r²SCAN+rVV10 run on ZrTeS (space group No. 12), (100) facet finished: work function = 5.14 eV
r²SCAN+rVV10 run on Zr5Pb2Te (space group No. 63), (010) facet finished: work function = 4.44 eV
r2SCAN meta-GGA run on Nb2Cr2C3 (space group C2/m), (001) surface finished: work function = 4.25 eV
r2SCAN meta-GGA run on CaPrCo4P4 (space group P4/mmm), (001) surface finished: work function = 1.74 eV
r2SCAN meta-GGA run on B19 MoIr, (101) facet finished: work function = 4.42 eV
r2SCAN meta-GGA run on La2O (space group No. 123), (110) facet finished: work function = 2.43 eV
r2SCAN meta-GGA run on TaMo2 (space group No. 164), (12-31) facet finished: work function = 3.96 eV
r2SCAN meta-GGA run on PtCu6 (space group No. 166), (11-20) facet finished: work function = 4.87 eV
r2SCAN meta-GGA run on CsNb3Se3 (space group No. 11), (001) facet finished: work function = 3.07 eV
r2SCAN meta-GGA run on Ti2MoSi (space group No. 40), (110) facet finished: work function = 3.77 eV
r2SCAN meta-GGA run on BaAg2Sn2 (space group No. 139), (101) facet finished: work function = 2.67 eV
r2SCAN meta-GGA run on Fe3Ni3B2 (space group P21), (10-2) surface finished: work function = 4.66 eV
r2SCAN meta-GGA run on Pd2In2Ga (space group P-3m1), (0001) surface finished: work function = 4.06 eV
r2SCAN meta-GGA run on Ta3Tc (space group P4/nmm), (110) surface finished: work function = 4.66 eV
r2SCAN meta-GGA run on LuPtSn (space group F-43m), (110) surface finished: work function = 3.87 eV
DFT-LDA run on BaPdCu (space group P-6m2), (11-22) surface finished: work function = 3.18 eV
r²SCAN+rVV10 run on Te3Se (space group No. 12), (001) facet finished: work function = 4.92 eV
r2SCAN meta-GGA run on Hf2TiPt3Zn3 (space group No. 63), (041) facet finished: work function = 3.71 eV
r2SCAN meta-GGA run on OsGaAl (space group Fdd2), (010) surface finished: work function = 4.72 eV
r2SCAN meta-GGA run on Pd2AgHg (space group P4/mmm), (212) surface finished: work function = 4.55 eV
r2SCAN meta-GGA run on C40 niobium disilicide, (10-11) facet finished: work function = 4.68 eV; vs experimental value: NbSi2 (P6222): work function 4.18 eV (298 K)
r2SCAN meta-GGA run on Mg2Cu6Si3 (space group Ibam), (001) surface finished: work function = 4.06 eV
r2SCAN meta-GGA run on Li4La3Pt4 (space group No. 71), (121) facet finished: work function = 3.10 eV
r2SCAN meta-GGA run on ScHfB4 (space group Pmma), (110) surface finished: work function = 3.75 eV
DFT (PBEsol) run on rock-salt SnP (space group Fm-3m), (100) surface finished: work function = 4.33 eV
r2SCAN meta-GGA run on Ni3Si2 (space group No. 11), (21-1) facet, treated as non-magnetic finished: work function = 4.93 eV
r²SCAN+rVV10 run on Y2N (space group No. 166), (0001) facet finished: work function = 3.95 eV
r2SCAN meta-GGA run on Ac5Pb3Ge (space group No. 193), (10-10) facet finished: work function = 3.93 eV
r2SCAN meta-GGA run on Li2Rh3Si5 (space group No. 72), (100) facet finished: work function = 3.69 eV
r²SCAN+rVV10 run on Ba4ZnGaN4 (space group C2/m), (11-2) surface finished: work function = 1.94 eV
r2SCAN meta-GGA run on Ni2Al3Ge (space group Pn-3m), (311) surface, no spin finished: work function = 4.33 eV
r2SCAN meta-GGA run on TiOsIr2 (space group No. 123), (212) facet finished: work function = 4.68 eV